Compound & System & Theory & Remark & Result \\
\hline
thermal ALD of Rh on Rh(111) from [RhCl(CO)2]2, then CH3CH2I, then H2 & doses: 10 Pa for 2 s then 100 Pa for 10 s then 100 Pa for 10 s, with 5 s purges & a mean-field microkinetic model on r²SCAN+rVV10//rev-vdW-DF2 (worse than guessing on published processes) & this model missed its lab check; the model has no sink for the precursor's carbon, so any that stays limits growth; the slab's lower magnetic state isn't used & ALD window lower temperature limit, 50–400 °C scan 150 °C \\
CH$_{3}$CH(CH$_{3}$)NC(CH$_{3}$)N(ads) on CoAl(110) with Al/Co termination & - & r²SCAN+rVV10//rev-vdW-DF2 & the same calculation in rev-vdW-DF2 missed its lab check; the slab's lower magnetic state isn't used & formation energy referenced to gas-phase CH$_{4}$, NH$_{3}$ and H$_{2}$ 3.78 eV \\
one H$_{2}$S molecule on freestanding O-doped porous graphene (pore of one missing six-atom ring, 6 substitutional O atoms at the rim) & at the maximum of the minimum-energy path through the sheet & r²SCAN+rVV10 & - & centre-of-mass height above the mid-plane of the sheet 0.05 angstrom; lateral distance of the center of mass from the defect center 0.16 angstrom; acute angle between the line from the molecule's S to the mean of its H and the sheet's normal 78 degrees; Bader charge q of the molecule 0.01 e; closest H(molecule)···O(sheet) contact 1.77 angstrom; closest S(molecule)···O(sheet) contact 2.68 angstrom \\
bare Mo(110) surface & C atom (bonded to 3 H and N; one of 2 alike) of intact adsorbed HNMe2, coverage = 0.89/nm2 & r²SCAN on r²SCAN+rVV10 geometries & - & ground-state Bader charge of C 0.29 e; Bader charge of C with the core hole (hole charge included) -0.82 e; increase in the adsorbate's Bader electron population with the core hole (an overestimate of the charge transfer) 0.40 \\
Ni_6/ML-WSe$_{2}$ (ML = monolayer) & non-reacted adsorption configuration & rev-vdW-DF2 & the same calculation in r2SCAN+rVV10 missed its lab check; the flat form isn't level & energy of the heaped or upright form less the flat-lying form -1.05 eV \\
layered perovskite Sr$_{2}$TiO$_{4}$ (Ruddlesden-Popper type) with Pb occupying 1 of the Sr sites in every 4 formula units & stress-free, space group Cm, the ideal Ruddlesden-Popper cell's axes a ≤ b & PBEsol & the same calculation in r2SCAN+rVV10 missed its lab check; the cell is polar, so this may be a frozen ferroelectric's response & soft-mode wavenumber along a 119 1/cm; frequency of the b-polarised soft phonon 121 1/cm; c-axis soft-mode frequency 203 1/cm; Δε$_{soft}$/ε$_{ion}$ along a 0.14; soft-mode fraction of the ionic dielectric constant along b 0.33; relative contribution of the soft mode to the lattice dielectric constant along c 0.21 \\
otherwise H-covered Si(001)-2×1, with its top layer of Ge & band of the antisymmetric B-H stretch of BH2 bonded to two Ge (one mode per cell) at the reacting site after the step B2H6(g) → BH3* + BH3(g) (at the two atoms of one dimer (bare Ge and bare Ge)), 2.4 nm² surface cell & PBEsol & the product may have lower forms & harmonic vibrational frequency 2568 1/cm \\
amorphous InGaZnO_x (In/Ga/Zn molar ratio 1/3/2) & O atom (bonded to 3 Ga at 1.85 to 1.96 Å), quenched structure 4, no defects & r²SCAN with semicore states & such values missed their lab check; a learned potential made the glass & ¹⁷O quadrupolar coupling constant C_Q 5.69 MHz \\
bare Ru(0001) surface & Ru atom (in O3Ru; bonded to 3 O, and to 2 Ru of the surface) of the adsorbed product of the step RuO4 → RuO3* + O*, coverage = 0.99/nm2 & RPBE ΔSCF on r²SCAN+rVV10 geometries & not checked against measurements; the product may have lower forms; less sure for a transition metal in a compound & Ru 3d5/2 binding energy shift relative to Ru bonded to 4 O in gas-phase RuO$_{4}$, with the work function of the adsorbate-free surface added -8.54 eV \\
w-GaN & (0001) epitaxial film, in-plane biaxial strain +2% & PBEsol & not checked against measurements & static dielectric tensor component ε$_{11}$ = ε$_{22}$ at constant strain (3 ∥ c) 10.81; static relative permittivity ε$_{r}$ along c at constant strain 11.48 \\
the gas-phase dissociative electron attachment e⁻ + SnH2Me2 → SnHMe2⁻ + H & - & CCSD(T)//ωB97X-D3(BJ) & not checked against measurements & 0 K thermochemical limit for the reaction 1.60 eV \\
the gas-phase reaction TiCl4 + Si(CH3)(OSiH3)3 → Ti(CH3)Cl3 + SiCl(OSiH3)3 & second reactant: a molecular model of a methyl; surface modeled: a low-k organosilicate & transition-state theory with Eckart tunneling on ωB97M-V//ωB97X-D3(BJ) & not checked against measurements; another of the model's groups binds in the highest saddle, which may lie too low & common logarithm of the limiting high-pressure reaction probability per collision at 100 °C -30.1; common logarithm of the limiting high-pressure reaction probability per collision at 200 °C -25.2; common logarithm of the limiting high-pressure reaction probability per collision at 300 °C -22.0; common logarithm of the limiting high-pressure reaction probability per collision at 400 °C -19.7 \\